formula, system, theory, remark, result
otherwise H-covered Si(110), "those unreacted Si-H bonds that were held in place (7 per cell) around the step SiHCl3(g) → SiCl3* + H* (at two bonded surface atoms (bare Si and bare Si)), 1.3 nm² cell", finite-field PBEsol, not checked against measurements; each bond is taken as a local mode, total stretching-mode intensity I_IR before the reaction step (surface-normal field) 49 km/mol
"hydroxylated α-cristobalite SiO₂(101) (single silanols, 4.9 OH/nm²)", "those unreacted O-H bonds that were held in place (4 per cell) around the step O-HfI3* + H2O → O-HfI2(OH)* + HI (earlier: HfI4 binds at O-H and loses I as HI), 1.6 nm² surface cell", finite-field PBEsol, not checked against measurements; the product may have lower forms; each bond is taken as a local mode, "integrated molar absorption coefficient summed over their IR stretching bands (after the step, field normal to the surface) 218 km/mol"
hydroxylated bixbyite Y₂O₃(111) slab carrying 3.1 bridge-bonded OH per nm², "those unreacted O-H bonds that were held in place (4 per cell) around the step O-H* + MoO2Cl2 → O-MoO2Cl* + HCl, 1.9 nm² surface cell", finite-field PBEsol, not checked against measurements; each bond is taken as a local mode, total stretching-mode intensity I_IR before the reaction step (surface-normal field) 44 km/mol
β-Si₃N₄(0001) with 6.0 NH₂/nm² and 6.0 NH/nm², "those unreacted N-H bonds that were held in place (16 per cell) around the step N-H* + Hf(NMe2)4 → N-Hf(NMe2)3* + HNMe2, 1.5 nm² surface cell", finite-field PBEsol, not checked against measurements; each bond is taken as a local mode, total stretching-mode intensity I_IR before the reaction step (surface-normal field) 191 km/mol
amorphous InGaZnO₄ with 6.9 OH/nm², "those unreacted O-H bonds that were held in place (3 per cell) around the step O-AlCl2* + H2O → O-AlCl(OH)* + HCl (earlier: AlCl3 monomer binds at O-H and loses Cl as HCl), 1.2 nm² surface cell", finite-field PBEsol, "not checked against measurements; one small patch, and a learned potential made the glass; each bond is taken as a local mode", total stretching-mode intensity I_IR before the reaction step (surface-normal field) 45 km/mol
hydroxylated α-Al₂O₃(0001) (15.3 bridging OH/nm²), "those unreacted O-H bonds that were held in place (16 per cell) around the step Ru(chd)(CO)3 → Ru(chd)(CO)2* + CO (chd = 1,3-cyclohexadiene), 1.4 nm² surface cell", finite-field PBEsol, not checked against measurements; each bond is taken as a local mode, total stretching-mode intensity I_IR before the reaction step (surface-normal field) 85 km/mol